DFT results

Compound & Case & Theory & Remark & Specific resistance added to the clean boundary's [fΩ m²] & Specific resistance [fΩ m²] & Mean electron reflection probability [%] & Landauer conductance per area [×10¹⁵ S/m²] \\
\hline
bcc Mo Σ13(431)[$\bar{1}$11] symmetric tilt GB with B solute & interstitial dopant, areal concentration 0.99×10¹⁸ m⁻² & PBEsol + Landauer transport & the same calculation in r2SCAN missed its lab check on pure metals' clean boundaries; may not be converged & 0.001 & 0.771 & 48.6 & 0.6305 \\